Computed values

Q: What does DFT-r2SCAN give for PdAg4Sn (space group C2/m, monoclinic)?
A: The optical absorption per unit volume of a small spherical particle in water between 400 and 700 nm is 23 μm²/μm³ and the optical absorption per unit volume of a small spherical particle in water between 700 and 1350 nm is 3.2 μm²/μm³.

Q: What does r2SCAN+rVV10 give for Ca3Sn2S7 (space group P63)?
A: The c-axis electron effective mass is 1.4 m₀.

Task: estimate the r2SCAN+rVV10 result for Ag3PdBr7 (space group Cm, monoclinic).
Answer: ⟨q_Bader⟩(Ag) 0.53 e, ⟨q_Bader⟩(Pd) 0.69 e and ⟨q_Bader⟩(Br) -0.33 e

Q: What does DFT-r2SCAN give for AgTi4(PO4)6 (space group P-1, triclinic)?
A: The saturation magnetisation μ_0M_s is 0.026 T.

Q: What does DFT-r2SCAN give for Lu3Mg2MnS8 (space group R-3m)?
A: The E_form is -1.85 eV/atom.

Task: estimate the DFT-r2SCAN result for Y5Ru4Sn (space group P4/mmm, tetragonal).
Answer: Y 4d partial density of states at the Fermi level per eV per Y atom 0.36, Ru 4d partial density of states at the Fermi level per eV per Ru atom 0.41, Sn 5s partial density of states at the Fermi level per eV per Sn atom 0.038 and Sn 5p partial density of states at the Fermi level per eV per Sn atom 0.31

Task: estimate the r2SCAN+rVV10 result for Y6AsTe2Se3 (space group C2/m, monoclinic).
Answer: average volume per atom 25.6 Å³ per atom

Task: estimate the DFT-r2SCAN result for Ba2RhRuO6 (space group C2/m, monoclinic).
Answer: Curie–Weiss temperature -87 K

Task: estimate the DFT-r2SCAN result for Hf2MnFe (space group P4/mmm, tetragonal).
Answer: CIE L* 68, a* 1, b* value -6 and metric chroma C*_ab 6

Q: What does DFT-r2SCAN give for K3Y3TcO8 (space group R-3m, rhombohedral)?
A: The magnetization M is 0.00 μB per atom.

Task: estimate the DFT-r2SCAN result for Ni2BiTe (space group Pbcm, orthorhombic).
Answer: bare intraband plasma frequency ħω_p 4.42 eV, lowest principal unscreened plasma frequency 4.09 eV, energy of the lowest-lying plasmon 17.26 eV, localized surface plasmon resonance quality factor −ε_1/ε_2 at 633 nm 0.69, solar absorptance α_s (opaque) 32 % and daylight transmittance of a 10 nm film 33 %

Q: What does DFT-r2SCAN give for Ti4Ga2CN (space group P-3m1, trigonal)?
A: The average volume per atom is 13.3 Å³ per atom.

Task: estimate the r2SCAN+rVV10 result for TlCuCdS2 (space group P2/c).
Answer: NN Cu–S separation 2.13 Å, NN Cd–S separation 2.59 Å and NN Tl–S separation 3.20 Å

Task: estimate the r2SCAN+U+rVV10 result for FeThBr6 (space group C2/c, monoclinic).
Answer: m_e* along a 9.2 m₀ and m_e*[010] 41 m₀

Q: What does r2SCAN+U give for FeGa(BO3)2 (space group R-3, rhombohedral)?
A: The NN B–O separation is 1.38 Å, the NN Ga–O separation is 1.99 Å and the NN Fe–O separation is 2.04 Å.

Task: estimate the r2SCAN+rVV10 result for C26H28CoN4O12 (space group P-1, triclinic).
Answer: E_form -0.40 eV/atom

Q: What does r2SCAN+U give for Rb2PbNiF6 (space group Fm-3m, cubic)?
A: The convex hull distance ΔE_hull is 25 meV per atom, the mass density is 5.33 g/cc and the formation energy with SOC is -2.628 eV/atom.

Task: estimate the r2SCAN+U result for Sr2MnTaO6 (space group C2/m, monoclinic).
Answer: splitting between the top valence band and the next same-spin band 0.40 eV

Q: What does DFT-r2SCAN give for Ti2RhPt5 (space group Pbam, orthorhombic)?
A: The electronic density of states at the Fermi level N(E_F) is 0.45 per eV per atom.

Task: estimate the r2SCAN+U shifted to the HSE06 gap result for Na2Co(AsO4)(CO3) (space group P21/m).
Answer: refractive index along the b axis at 589 nm 1.73, refractive index n at 13° from [100] (λ = 589 nm) 1.73 and index of refraction at 589 nm for light polarized 10° from the c-axis 1.86

Task: estimate the DFT-r2SCAN result for Sr5LaMg6 (space group Immm, orthorhombic).
Answer: electronic density of states at the Fermi level N(E_F) 0.90 per eV per atom

Task: estimate the DFT-r2SCAN result for Sr2AgAu7 (space group P-4m2).
Answer: ε″ (interband, 0.5 eV) 67, ε″ (interband, 0.75 eV) 47, ε″ (interband, 1 eV) 32, ε″ (interband, 1.25 eV) 21, ε″ (interband, 1.5 eV) 13 and ε″ (interband, 2 eV) 9.6

Q: What does DFT-r2SCAN give for Ag2AuGa2 (space group C2/c, monoclinic)?
A: The 4d-projected electron count per Ag site in the occupied bands is 9.8, the normalized first moment of the occupied Ag 4d projected density of states about E_F is -5.31 eV, the 5d-projected electron count per Au site in the occupied bands is 9.6, the normalized first moment of the occupied Au 5d projected density of states about E_F is -5.15 eV, the 4s-projected electron count per Ga site in the occupied bands is 1.4 and the normalized first moment of the occupied Ga 4s projected density of states about E_F is -6.32 eV.

Q: What does r2SCAN+rVV10 give for TlNpBr4 (space group C2/c, monoclinic)?
A: The magnetization M is 0.67 μB per atom.